{"compound": "α-cristobalite SiO2(101) with 4.9 single silanols per nm²", "system": "band of the O-H stretch of OH bonded to La (one mode per cell) at the reacting site after the step La-O-H* + HfCl4 → La-O-HfCl3* + HCl (earlier: LaCp3 binds at O-H and loses Cp as CpH, then H2O replaces the grafted group's Cp with OH, releasing CpH (twice)), 1.6 nm² cell", "method": "rev-vdW-DF2", "remark": "not checked against measurements; the product may have lower forms", "surface-normal component of the infrared intensity per cell [km/mol]": 29}
{"compound": "bare Mo(110) surface", "system": "band of the umbrella of CH3 bonded to C (mixed with the antisymmetric deformation of CH3 bonded to C; the higher in wavenumber of 2 such; one mode per cell) at the reacting site after the step ZnEt2 → ZnEt* + Et*, 1.1 nm² per periodic cell", "method": "rev-vdW-DF2", "remark": "not checked against measurements; the product may have lower forms", "surface-normal component of the infrared intensity per cell [km/mol]": 2.0}
{"compound": "hydroxylated (001)-oriented monoclinic ZrO2 surface with 7.5 × 10¹⁴ bridging OH/cm²", "system": "band of the bend of OH bonded to Hf and two Zr (the lower in wavenumber of 2 such; one mode per cell) at the reacting site after the step O-H* + HfCl4 → O-HfCl3* + HCl, 1.1 nm² per periodic cell", "method": "rev-vdW-DF2", "remark": "not checked against measurements; the product may have lower forms; less sure, as it couples to atoms that were held", "surface-normal component of the infrared intensity per cell [km/mol]": 1.2}
{"compound": "β-Si3N4(0001) (NH2: 6.0 nm⁻², NH: 6.0 nm⁻²)", "system": "band of the antisymmetric Si-N stretch of N bonded to Hf and two Si (one mode per cell) at the reacting site before the step N-H* + N-HfCl3* → (N)2HfCl2* + HCl (earlier: HfCl4 binds at N-H and loses Cl as HCl), 1.5 nm² per periodic cell", "method": "PBEsol", "remark": "not checked against measurements", "surface-normal component of the infrared intensity per cell [km/mol]": 53}
{"compound": "clean Si(001)-2×1", "system": "band of the antisymmetric C-H stretch of CH3 bonded to Si (2 modes per cell) at the reacting site after the step SiH3CH3(g) → SiH2CH3* + H* (at neighbouring atoms of two dimers in one row (bare Si and bare Ge)), 2.4 nm² cell", "method": "PBEsol", "remark": "not checked against measurements; the product may have lower forms", "surface-normal component of the infrared intensity per cell [km/mol]": 0.1}
{"compound": "bare Ru(0001) surface", "system": "band of the rock of CH3 bonded to three Ru (mixed with the torsion of CH3 bonded to three Ru; the higher in wavenumber of 2 such; one mode per cell) at the reacting site after the step SiMe3* → SiMe2* + Me* (earlier: SiMe3(NMe2) dissociates at its bond to NMe2), 1.0 nm² per periodic cell", "method": "r2SCAN+rVV10", "remark": "not checked against measurements; the product may have lower forms", "surface-normal component of the infrared intensity per cell [km/mol]": 0.0}
{"compound": "hydroxylated monoclinic HfO2(-111), with 2.3 terminal OH and 2.3 bridging OH per nm²", "system": "band of the O-H stretch of weakly hydrogen-bonded OH bonded to Al and Hf (one mode per cell) at the reacting site after the step O-H* + AlEt3 → O-AlEt2* + C2H6, 1.3 nm² cell", "method": "rev-vdW-DF2", "remark": "not checked against measurements; the product may have lower forms", "surface-normal component of the infrared intensity per cell [km/mol]": 3.1}
{"compound": "GaN(10-10), clean surface", "system": "band of the rock of CH3 bonded to N (the highest in wavenumber of 3 such; one mode per cell) at the reacting site after the step SiMe3(NMe2) → SiMe3* + NMe2*, 1.0 nm² per periodic cell", "method": "PBEsol", "remark": "not checked against measurements; the product may have lower forms", "surface-normal component of the infrared intensity per cell [km/mol]": 11}